Compound & Symmetry & Case & Method & Remark & Result \\
\hline
hexagonal BN & - & interstitial Ag (Ag$_\text{i}$) diffusion, 1+ charge state & RPA+ on HSE06's orbitals & In this method r2SCAN's two structures are level within 0.03 eV, so they probably aren't its own minimum and saddle, and its own barrier may be higher; this method missed its lab check & hopping barrier within the (0 0 1) plane 0.02 eV \\
SnI2 & C2/m & (100) surface, ending in I over I and Sn, from the bulk band edges & HSE & - & conduction band minimum below the vacuum level 3.83 eV \\
GaN & P63mc & Sb migration by the interstitial mechanism, wurtzite, charge -1 & r²SCAN & In r2SCAN a form with the displaced host atom further from the guest, or the host further rearranged, lies up to 0.3 eV below the lowest compact form & barrier to migration along the (0 0 1) plane 2.16 eV; upper bound for the barrier height of long-range 3-D migration 2.29 eV \\
YCuTeS & P2$_1$/c & Te vacancy (V$_\text{Te}$), under the most favorable growth conditions for the defect & r2SCAN with HSE06 band edges & further charges may be stable & formation energy (E$_F$ = E$_g$/2) 2.02 eV \\